Task: estimate the r2SCAN+rVV10 result for HCl-covered tetragonal SrTiO3(001), TiO2-terminated, at 14.9 HCl per nm², starting from the bare surface (1.21 nm² cell) (remark: a rebuilt layer, which a real surface needn't reach; from a provisional projection).
Answer: mean ICOHP of the intact back bonds to Sr, Ti before the modification (lifted surface O bonded to 1 H of the added atoms) -4.24 eV and mean ICOHP of the intact back bonds to Sr, Ti after the modification (lifted surface O bonded to 1 H of the added atoms) -2.99 eV